At the DFT-r2SCAN level, C substituting for Si at the coincidence NiSi$_2$–TiN interface (Si-terminated NiSi$_2$(111), N-terminated TiN(111)) (most stable site, one solute atom per 0.88 nm², matched at 7:12 surface cells, rotated by 10.9°, TiN strained by -2.8% and -2.8%) (remark: an idealized interface, with no sites tried inside the TiN) shows a shortest C-Si distance from the solute of 1.89 Å, a shortest C-Ni distance from the solute of 1.91 Å, a Bader charge of the C solute of -2.23 e and a Voronoi volume of the C solute of 10.3 Å³.